According to GGA-PBEsol, MoNi2W [Pmm2] (biaxial ε_∥ = +0.8%, (100) plane) has a mean density of states in a window of roughly ±0.2 eV centred on E_F of 0.850 states/eV per atom, an energy relative to the unstrained structure of 2.327 meV atom⁻¹ and a mean in-plane stress σ_∥ (positive = tensile) of 3.828 GPa.

At the GGA-PBEsol level, CoNiCuIn [F-43m] shows a mean density of states in a window of roughly ±0.2 eV centred on E_F of 1.421 states/eV per atom, an average v_F of 2.073 10⁵ m/s, a near-E_F spin polarization of -68.84 % and a maximum spin magnetic moment on a single atom of 1.122 μB.

At the WC level, KLaCr2O6 [P4/mmm] shows a mean density of states in a window of roughly ±0.2 eV centred on E_F of 0.478 states/eV per atom and a maximum spin magnetic moment on a single atom of 1.901 μB.

At the MS2 level, PbSe3Ti [Amm2] (cell parameters taken from PbTiS3) (remark: doubtful) shows a mean density of states in a window of roughly ±0.2 eV centred on E_F of 0.050 states/eV per atom.

According to GGA-PBE, CHf [P63/mmc] has a mean density of states in a window of roughly ±0.2 eV centred on E_F of 0.227 states/eV per atom.

At the GGA-PBEsol level, HgMg [R-3m] shows a mean density of states in a window of roughly ±0.2 eV centred on E_F of 0.377 states/eV per atom and an average v_F of 11.42 10⁵ m/s.

At the PW91 level, BiN4Sc2Ta [P-6m2] shows a mean density of states in a window of roughly ±0.2 eV centred on E_F of 0.278 states/eV per atom.

At the r2SCAN+rVV10 level, S2Se2TaV [P3m1] shows a mean density of states in a window of roughly ±0.2 eV centred on E_F of 0.435 states/eV per atom, a near-E_F spin polarization of 11.44 % and a maximum spin magnetic moment on a single atom of 1.066 μB.

At the DFT-LDA level, anti-NiAs-type NNb shows a mean density of states in a window of roughly ±0.2 eV centred on E_F of 0.204 states/eV per atom and an average v_F of 4.732 10⁵ m/s.

At the r2SCAN meta-GGA level, BiGaRu2 [P21] shows a mean density of states in a window of roughly ±0.2 eV centred on E_F of 0.623 states/eV per atom.

According to GGA-PBEsol, hcp Cu [P63/mmc] (at 9 GPa) has a mean density of states in a window of roughly ±0.2 eV centred on E_F of 0.313 states/eV per atom.

At the r2SCAN+D3(BJ) level, ZrReS2Te2 [P-6m2] shows a mean density of states in a window of roughly ±0.2 eV centred on E_F of 0.818 states/eV per atom, a near-E_F spin polarization of 0.58 % and a maximum spin magnetic moment on a single atom of 0.313 μB.